{"formula": "fcc Cu(001) / Ni-terminated CsCl-type NiAl(001) junction", "case": "listed bottom to top, common cell with 5:4 surface unit cells, peak strain 0.7%, successive crystals' close-packed directions rotated 27°", "xc": "r2SCAN meta-GGA", "remark": "an idealized interface", "net Bader charge per area of the lower Cu [e/nm²]": 0.2, "net Bader charge per area of the upper NiAl [e/nm²]": -0.2}
{"formula": "fcc Cu(111)/hcp Ru(0001)/fcc Cu(111) junction with 2 atomic layers of Ru", "case": "bottom-to-top order, 13:12:13 commensurate interface supercell (surface cells per layer), max. strain 1.8%, layer-to-layer twist of close-packed rows 16°, then 16°, top and bottom electrodes aligned", "xc": "r2SCAN meta-GGA", "remark": "an idealized interface", "net Bader charge per area of the lower Cu [e/nm²]": 0.1, "net Bader charge per area of the Ru [e/nm²]": -0.2, "net Bader charge per area of the upper Cu [e/nm²]": 0.1}
{"formula": "Cu(001)/Rh(001) interface between fcc Cu and fcc Rh", "case": "listed from the bottom up, coherent, strained by up to 3.1%, close-packed rows parallel", "xc": "r2SCAN meta-GGA", "remark": "an idealized interface", "net Bader charge per area of the lower Cu [e/nm²]": 1.4, "net Bader charge per area of the upper Rh [e/nm²]": -1.4}
{"formula": "fcc Cu(001) / Al-terminated CsCl-type RuAl(001) junction", "case": "listed bottom to top, common cell with 13:10 surface unit cells, peak strain 1.7%, successive crystals' close-packed directions rotated 15°", "xc": "r2SCAN meta-GGA", "remark": "an idealized interface", "net Bader charge per area of the lower Cu [e/nm²]": -6.7, "net Bader charge per area of the upper RuAl [e/nm²]": 6.7}
{"formula": "fcc Cu(111) / Sc-terminated CrB-type ScSi(010) junction", "case": "listed bottom to top, common cell with 16:6 surface unit cells, peak strain 0.9%, successive crystals' close-packed directions rotated 5°", "xc": "r2SCAN meta-GGA", "remark": "an idealized interface", "net Bader charge per area of the lower Cu [e/nm²]": -2.9, "net Bader charge per area of the upper ScSi [e/nm²]": 2.9}
{"formula": "fcc Cu(111) / Mo-terminated W5Si3-type Mo5Si3(110) junction", "case": "bottom-to-top order, commensurate at 12:2 surface unit cells, ≤1.9% strain, close-packed directions aligned", "xc": "r2SCAN meta-GGA", "remark": "an idealized interface", "net Bader charge per area of the lower Cu [e/nm²]": -2.9, "net Bader charge per area of the upper Mo5Si3 [e/nm²]": 2.9}
{"formula": "fcc Cu(111) / Os2Al3-type Os2Al3(110) junction", "case": "listed bottom to top, common cell with 12:2 surface unit cells, peak strain 2.3%, successive crystals' close-packed directions rotated 12°", "xc": "r2SCAN meta-GGA", "remark": "an idealized interface", "net Bader charge per area of the lower Cu [e/nm²]": -2.5, "net Bader charge per area of the upper Os2Al3 [e/nm²]": 2.5}
{"formula": "fcc Cu(111) / 7 atomic planes of N-terminated rock-salt TiN(111) / hcp Ru(0001) junction", "case": "films in order from the bottom, supercell of 13/9/12 surface cells, strained ≤ 2.5% to match, close-packed rows of each film at 14° then 30° to those of the film below", "xc": "r2SCAN meta-GGA", "remark": "an idealized interface", "net Bader charge per area of the lower Cu [e/nm²]": 4.3, "net Bader charge per area of the TiN [e/nm²]": -9.4, "net Bader charge per area of the upper Ru [e/nm²]": 5.1}
{"formula": "fcc Cu(111) / ≈10 Å melt-quenched a-TiN / fcc Cu(111)", "case": "lowest-energy of 3 small models, layers bottom-up, close-packed directions parallel, leads aligned", "xc": "r2SCAN meta-GGA", "remark": "a learned potential made the glass", "net Bader charge per area of the lower Cu [e/nm²]": -1.1, "net Bader charge per area of the TiN [e/nm²]": 2.5, "net Bader charge per area of the upper Cu [e/nm²]": -1.4}
{"formula": "the fcc Cu(111) / C11b MoSi2(110) junction", "case": "listed from the bottom up, matched at 3:1 surface cells, strained by up to 1.7%, close-packed rows parallel", "xc": "r2SCAN meta-GGA", "remark": "an idealized interface", "net Bader charge per area of the lower Cu [e/nm²]": -0.9, "net Bader charge per area of the upper MoSi2 [e/nm²]": 0.9}
{"formula": "fcc Cu(111) / Al3-terminated C15 Al2La(111) junction", "case": "listed bottom to top, common cell with 16:3 surface unit cells, peak strain 0.8%, successive crystals' close-packed directions rotated 30°", "xc": "r2SCAN meta-GGA", "remark": "an idealized interface; a lower structure may exist", "net Bader charge per area of the lower Cu [e/nm²]": -6.3, "net Bader charge per area of the upper Al2La [e/nm²]": 6.3}
{"formula": "the fcc Cu(111) / about 5 Å of melt-quenched TaN / fcc Cu(111) junction", "case": "the lowest in energy of 3 small samples, listed from the bottom up, close-packed rows parallel, the two leads aligned", "xc": "r2SCAN meta-GGA", "remark": "a learned potential made the glass; the film has reacted with the leads", "net Bader charge per area of the lower Cu [e/nm²]": -2.6, "net Bader charge per area of the TaN [e/nm²]": 2.5, "net Bader charge per area of the upper Cu [e/nm²]": 0.1}
{"formula": "fcc Cu(111) / Y-terminated CrB-type YSi(010) junction", "case": "bottom-to-top order, commensurate at 6:2 surface unit cells, ≤1.1% strain, close-packed directions aligned", "xc": "r2SCAN meta-GGA", "remark": "an idealized interface", "net Bader charge per area of the lower Cu [e/nm²]": -4.4, "net Bader charge per area of the upper YSi [e/nm²]": 4.4}
{"formula": "the fcc Cu(111) / 1 atomic plane of bcc Mo(110) / fcc Cu(111) junction", "case": "listed from the bottom up, matched at 10:8:10 surface cells, strained by up to 1.1%, each crystal's close-packed rows turned from the last one's by 6° then 6°, the two leads aligned", "xc": "r2SCAN meta-GGA", "remark": "an idealized interface", "net Bader charge per area of the lower Cu [e/nm²]": -2.1, "net Bader charge per area of the Mo [e/nm²]": 4.3, "net Bader charge per area of the upper Cu [e/nm²]": -2.1}